Simulation summary

## YZnPO (R-3m)
r2SCAN results
calculated least direct gap: 1.66 eV

## Co2SnS4 (I-42m)
r2SCAN results
net magnetic moment: 0.00 μB per atom

## FeScF6 (R-3)
r2SCAN results
net magnetic moment: 0.00 μB per atom

## Ni7Te3 (I4/mmm)
r2SCAN+rVV10 results
formation energy: 0.01 eV per atom

## KInSn2S6 (Cmcm)
r2SCAN+rVV10 results
volume: 27.6 Å³ per atom

## LiNp3Sb5 (P6_3/mcm)
r2SCAN+rVV10 results
density: 9.68 g/cm³
energy above competing phases: 73 meV/atom
cohesive energy: 4.07 eV/atom
states at Fermi level: 0.74 per eV per atom

## LiMnGeF7 (P3)
r2SCAN+rVV10 results
density: 4.00 g/cm³

## BaLu2O4 (Cmcm)
r2SCAN results
formation energy: -3.53 eV per atom

## LaYNi4 (F-43m)
r2SCAN results
net magnetic moment: 0.00 μB per atom

## Sc2Zr6In (P3m1)
r2SCAN results
net magnetic moment: 0.00 μB per atom

## LiBi2SbO6 (R3)
HSE06 results
calculated band gap: 4.30 eV

## TlAlS2 (C2/c)
r2SCAN results
volume: 25.7 Å³ per atom

## ScNbO4 (P4/nbm)
r2SCAN+U results
net magnetic moment: 0.00 μB per atom

## C15 YPt2
PBE results
formation energy: -1.09 eV per atom

## PI4Cl3 (Cm)
r2SCAN+D4 results
calculated least direct gap: 1.67 eV

## Mn(NH3)O (P2_1/m)
r2SCAN+rVV10 results
density: 2.74 g/cm³
cohesive energy: 3.83 eV/atom

## La2AlMoO6 (P21/c)
r2SCAN results
volume: 12.1 Å³ per atom

## NaMn4O8 (I4/m)
r2SCAN+U, harmonic results
lowest optical phonon at Γ (negative if imaginary) by r2SCAN+U: -75 cm⁻¹
highest phonon at Γ without the LO shift by r2SCAN+U: 627 cm⁻¹
lowest phonon among the waves that double the cell (negative if imaginary) by r2SCAN+U: -21 cm⁻¹
most imaginary phonon (negative, or 0 if there is none) by r2SCAN+U: -130 cm⁻¹
top of the phonon spectrum by r2SCAN+U: 635 cm⁻¹

## Ag3BiSe3 (R3c)
r2SCAN+rVV10 results
formation energy: -0.20 eV per atom

## La2MoO6 (C2/c)
r2SCAN results
density: 6.40 g/cm³
energy above competing phases: 214 meV/atom
cohesive energy: 6.36 eV/atom

## AgAuF8 (P-1)
PBE results
formation energy: -0.89 eV per atom

## FeRuO4 (Cmmm)
r2SCAN+U results
largest atomic moment: 3.87 μB
magnetisation: 0.40 T
size of the spin polarisation at Fermi level: 9 %

## MnAsO4 (Cmmm)
r2SCAN+U results
bulk modulus: 169 GPa

## cotunnite-type SnCl2
r2SCAN+rVV10 results
density: 4.01 g/cm³
cohesive energy: 3.25 eV/atom
experiment: density 3.95 g/cm³ (orthorhombic, 298 K), cohesive energy 870.6 kJ/mol (standard enthalpy of atomisation at 298 K)